{"formula": "TiTaNbN3", "sg": "Pmm2", "xc": "PBEsol", "lattice parameter along the a axis [Å]": 2.910, "unit-cell parameter b [Å]": 8.412, "c [Å]": 5.045, "crystallographic density Dx [g/cm3]": 9.784, "mean NN distance [Å]": 2.177, "shortest Ta–X distance (X in the first shell) [Å]": 2.172}